Simulation summary

The etch step (*O)3Si(NH2) + HF(g) + HF(g) → (*O)3SiF + HF(g) + NH3(g) (HF replacing NH2, with a second HF as the proton's relay) on α-cristobalite SiO2(101) with 4.9 NH2 per nm² (periodic slab with a lateral area of 1.63 nm²) was studied in RPBE//r2SCAN+rVV10 (remark: not checked against measurements; the surface is metastable, as it has a lower form), where its co-adsorption energy of the two reactant molecules (negative if bound) equals -0.87 eV, its net energy change from isolated reactants to isolated products equals -0.78 eV, its reaction energy from separated reactants to separated products at the most favorable site found equals -0.91 eV, its energy of the adsorbed products relative to the separated reactants equals -1.11 eV and its ΔE_des for removal of both gas-phase products equals 0.33 eV.
The etch step (*Si)Si(OH)3 + H2O(g) + H2O(g) → *SiH + H2O(g) + Si(OH)4(g) (H2O breaking the last Si-Si back bond, with a second H2O as the proton's relay; once the site has reacted with 2 H2O) on Si(110), with one H on each top Si atom (1.25 nm² cell) was studied in RPBE//r2SCAN+rVV10 (remark: not checked against measurements), where its co-adsorption energy of the two reactant molecules (negative if bound) equals -0.45 eV.
The etch step (*N)2(*NH)SiCl + HF(g) + HF(g) → (*N)(*NH)SiClF + *NH + HF(g) (HF breaking the Si-N back bond (to *N), with a second HF as the proton's relay) on (0001) surface of β-Si3N4 terminated by Cl (6.0 nm⁻²) and NH (6.0 nm⁻²) (periodic slab with a lateral area of 1.50 nm²) was studied in HSE06-D3(BJ)//r2SCAN+rVV10 (remark: not checked against measurements), where its co-adsorption energy of the two reactant molecules (negative if bound) equals -0.51 eV, its net energy change from isolated reactants to isolated products equals 0.43 eV, its reaction energy from separated reactants to separated products at the most favorable site found equals 0.14 eV and its energy of the adsorbed products relative to the separated reactants equals 0.22 eV.